First-principles data

Task: estimate the optB86b-vdW result for the point defect V(Au)⁰ in cubic Au₂Pb (Fd-3m) (24-site supercell, μ_Pb at the Pb-rich limit).
Answer: formation enthalpy 0.67 eV

Task: estimate the PBEsol result for the point defect Al(Sn)⁰ in hexagonal AlSnN₂H (P-6m2) (pure-element reservoirs, 30-atom supercell).
Answer: formation enthalpy -0.89 eV

Task: estimate the PBE+D3(BJ) result for the point defect Cu(Ag)⁰ (site 3 of 3) in rhombohedral CuAg₇O₄ (R-3m) (pure-element reservoirs, 24-atom supercell) (remark: doubtful: it includes the strain energy of another functional's geometry).
Answer: formation enthalpy -0.51 eV

Task: estimate the SevenNet-l3i5 (machine-learned potential) result for the point defect Hᵢ⁰ in sphalerite (zinc(II) sulfide) (32-site supercell, μ_Zn at the Zn-rich limit).
Answer: formation enthalpy 1.07 eV